Computed values

| Formula | Case | Theory | Result |
|---|---|---|---|
| isolated neutral H–In atom pair | most stable electronic state found, plus sign indicates excess positive charge on the In side | scalar-relativistic r²SCAN | net electric dipole at a pair distance of 1.2 Å -1.85 D; net electric dipole at a pair distance of 1.3 Å -1.54 D; net electric dipole at a pair distance of 1.4 Å -1.17 D |
| gaseous SnHEt | name: ethylhydridotin | ωB97M-V without VV10//ωB97X-D3(BJ) | permanent dipole moment (PDM) 0.59 D |
| gaseous WO2S | name: dioxosulfidotungsten | ωB97M-V without VV10//ωB97X-D3(BJ) | permanent dipole moment (PDM) 4.71 D |
| gaseous AlH2(CH3CH(CH3)O) | - | PBE0-D3(BJ) | static dipole moment 0.94 D; ε_HOMO -8.03 eV; calculated HOMO/LUMO gap, ΔE(H-L) 6.99 eV; zero-point vibrational energy (ZPVE) 293.1 kJ mol⁻¹; absolute entropy at 298 K and standard pressure 351 J/(mol K) |
| gaseous Y(MeCp)3 | name: tris(methylcyclopentadienyl)yttrium | ωB97M-V without VV10//ωB97X-D3(BJ) | permanent dipole moment (PDM) 0.75 D |
| gaseous SnH3(OMe) | - | PBE0-D3(BJ) | dipole moment of the molecule, μ 1.41 D; ε_HOMO -7.53 eV; calculated HOMO-LUMO separation 6.99 eV; zero-point vibrational energy (ZPVE) 161.1 kJ mol⁻¹; S°_298 322 J/(mol K); harmonic vibrational frequency of the most intense IR band 1932 cm⁻¹ |
| gaseous SiH(OH)3 | - | ωB97X-D3(BJ) | electric dipole magnitude 1.63 D |
| gaseous CH3C(O)CHO | - | PBE0-D3(BJ) | static dipole moment 1.07 D; ε_HOMO -7.52 eV; calculated HOMO/LUMO gap, ΔE(H-L) 4.76 eV; zero-point vibrational energy (ZPVE) 171.4 kJ mol⁻¹; absolute entropy at 298 K and standard pressure 312 J/(mol K) |
| gaseous [In(NEt2)3]2 | - | PBE0-D3(BJ) | dipole moment of the molecule, μ 0.33 D; ε_HOMO -5.36 eV; calculated HOMO-LUMO separation 5.12 eV; zero-point vibrational energy (ZPVE) 2192.3 kJ mol⁻¹; S°_298 1071 J/(mol K); harmonic vibrational frequency of the most intense IR band 3120 cm⁻¹ |
| gaseous Pt(CH3)2(cod) | cod: 1,5-cyclooctadiene | PBE0-D3(BJ) | static dipole moment 3.68 D; ε_HOMO -6.27 eV; calculated HOMO/LUMO gap, ΔE(H-L) 5.40 eV; zero-point vibrational energy (ZPVE) 673.0 kJ mol⁻¹; absolute entropy at 298 K and standard pressure 458 J/(mol K) |
| gaseous Ca(iPr-amd)2 | iPr-amd: N,N'-diisopropylacetamidinato | PBE0-D3(BJ) | dipole moment of the molecule, μ 0.03 D; ε_HOMO -5.31 eV; calculated HOMO-LUMO separation 4.92 eV; zero-point vibrational energy (ZPVE) 1278.3 kJ mol⁻¹; S°_298 764 J/(mol K); harmonic vibrational frequency of the most intense IR band 1557 cm⁻¹ |
| isolated neutral Mn–Hg atom pair | most stable electronic state found, plus sign indicates excess positive charge on the Hg side | scalar-relativistic r²SCAN | net electric dipole at a pair distance of 0.3 Å -2.02 D; net electric dipole at a pair distance of 0.35 Å 1.81 D; net electric dipole at a pair distance of 0.4 Å 2.72 D; net electric dipole at a pair distance of 0.45 Å 3.05 D; net electric dipole at a pair distance of 0.5 Å 2.15 D; net electric dipole at a pair distance of 0.6 Å -0.37 D |
| isolated neutral C–Tl atom pair | most stable electronic state found, plus sign indicates excess positive charge on the Tl side | scalar-relativistic r²SCAN | net electric dipole at a pair distance of 0.2 Å 1.06 D; net electric dipole at a pair distance of 0.25 Å 2.19 D; net electric dipole at a pair distance of 0.3 Å 1.21 D; net electric dipole at a pair distance of 0.35 Å 0.36 D; net electric dipole at a pair distance of 0.4 Å -0.37 D; net electric dipole at a pair distance of 0.45 Å -0.85 D |
| gaseous Rh(CH3)(cod) | cod: 1,5-cyclooctadiene | ωB97X-D3(BJ) | electric dipole magnitude 1.80 D |
| gaseous Si(NH2)3 | - | ωB97X-D3(BJ) | electric dipole magnitude 0.23 D |
| gaseous Co(iPr-fmd)2 | iPr-fmd: N,N'-diisopropylformamidinato | PBE0-D3(BJ) | dipole moment of the molecule, μ 0.01 D; ε_HOMO -5.58 eV; calculated HOMO-LUMO separation 5.00 eV; zero-point vibrational energy (ZPVE) 1132.5 kJ mol⁻¹; S°_298 709 J/(mol K); harmonic vibrational frequency of the most intense IR band 1630 cm⁻¹ |
| gaseous BaEt2 | - | PBE0-D3(BJ) | dipole moment of the molecule, μ 5.54 D; ε_HOMO -4.56 eV; calculated HOMO-LUMO separation 3.42 eV; zero-point vibrational energy (ZPVE) 321.1 kJ mol⁻¹; S°_298 407 J/(mol K); harmonic vibrational frequency of the most intense IR band 2764 cm⁻¹ |
| gaseous Si(nPr)F2 | name: difluoro(propyl)silicon | ωB97M-V without VV10//ωB97X-D3(BJ) | permanent dipole moment (PDM) 2.53 D |
| gaseous TiFCl3 | name: trichlorofluorotitanium | ωB97M-V without VV10//ωB97X-D3(BJ) | permanent dipole moment (PDM) 0.22 D |
| gaseous MoH2(CH3)Cp | - | ωB97X-D3(BJ) | electric dipole magnitude 2.56 D |
| isolated neutral Rb–Re atom pair | most stable electronic state found, plus sign indicates excess positive charge on the Re side | scalar-relativistic r²SCAN | net electric dipole at a pair distance of 2.4 Å -6.60 D; net electric dipole at a pair distance of 2.6 Å -6.96 D; net electric dipole at a pair distance of 2.8 Å -7.34 D; net electric dipole at a pair distance of 3 Å -7.77 D |
| isolated neutral Co–Sb atom pair | most stable electronic state found, plus sign indicates excess positive charge on the Sb side | scalar-relativistic r²SCAN | net electric dipole at a pair distance of 0.3 Å 1.92 D; net electric dipole at a pair distance of 0.35 Å 1.37 D; net electric dipole at a pair distance of 0.4 Å 1.89 D; net electric dipole at a pair distance of 0.45 Å 0.57 D; net electric dipole at a pair distance of 0.5 Å -0.34 D; net electric dipole at a pair distance of 0.6 Å -0.57 D |
| gaseous Zr(SiH3)4 | name: tetrakis(silyl)zirconium | ωB97M-V without VV10//ωB97X-D3(BJ) | permanent dipole moment (PDM) 0.05 D |
| an isolated pair of neutral Sc and Rh atoms | lowest electronic state found, positive if the Rh end is positive | scalar-relativistic r²SCAN | net electric dipole at a pair distance of 0.6 Å -2.50 D; net electric dipole at a pair distance of 0.7 Å -1.38 D; net electric dipole at a pair distance of 0.8 Å -1.48 D; net electric dipole at a pair distance of 0.9 Å -2.51 D; net electric dipole at a pair distance of 1 Å -3.47 D; net electric dipole at a pair distance of 1.1 Å -4.02 D |
| gaseous MoCl4(NEtMe) | name: tetrachloro(ethylmethylamido)molybdenum | ωB97M-V without VV10//ωB97X-D3(BJ) | permanent dipole moment (PDM) 6.32 D |
| gaseous Co(OAc)3 | - | PBE0-D3(BJ) | dipole moment of the molecule, μ 0.16 D; ε_HOMO -8.15 eV; calculated HOMO-LUMO separation 6.23 eV; zero-point vibrational energy (ZPVE) 414.4 kJ mol⁻¹; S°_298 504 J/(mol K); harmonic vibrational frequency of the most intense IR band 1552 cm⁻¹ |
| gaseous MoO2(CH3)F | - | ωB97X-D3(BJ) | electric dipole magnitude 2.54 D |
| isolated neutral Si–W atom pair | most stable electronic state found, plus sign indicates excess positive charge on the W side | scalar-relativistic r²SCAN | net electric dipole at a pair distance of 0.6 Å 4.22 D; net electric dipole at a pair distance of 0.7 Å 3.69 D; net electric dipole at a pair distance of 0.8 Å 2.65 D; net electric dipole at a pair distance of 0.9 Å 1.89 D; net electric dipole at a pair distance of 1 Å 1.53 D; net electric dipole at a pair distance of 1.1 Å 1.80 D |
| gaseous Ni(CH3O)(acac) | acac: acetylacetonate | ωB97X-D3(BJ) | electric dipole magnitude 3.73 D |
| isolated neutral Rh–La atom pair | most stable electronic state found, plus sign indicates excess positive charge on the La side | scalar-relativistic r²SCAN | net electric dipole at a pair distance of 0.35 Å 1.08 D; net electric dipole at a pair distance of 0.4 Å 2.10 D; net electric dipole at a pair distance of 0.45 Å 4.14 D; net electric dipole at a pair distance of 0.5 Å 1.29 D; net electric dipole at a pair distance of 0.6 Å -1.55 D; net electric dipole at a pair distance of 0.7 Å 2.49 D |
| gaseous Zr(C8H11)2Cl2 (C8H11 has SMILES Cc1c[c-](C)cc1C) | from the crystal with space group C2/c, 2 formula units per primitive cell | rev-vdW-DF2 | magnitude of the molecular dipole 4.46 D; d_avg(Zr–Cl) 2.436 Å; d_avg(Zr–C) 2.541 Å |
| isolated neutral S–Ge atom pair | most stable electronic state found, plus sign indicates excess positive charge on the Ge side | scalar-relativistic r²SCAN | net electric dipole at a pair distance of 0.5 Å -3.70 D; net electric dipole at a pair distance of 0.6 Å -0.51 D; net electric dipole at a pair distance of 0.7 Å 0.63 D; net electric dipole at a pair distance of 0.8 Å 0.22 D; net electric dipole at a pair distance of 0.9 Å -0.24 D; net electric dipole at a pair distance of 1 Å -0.65 D |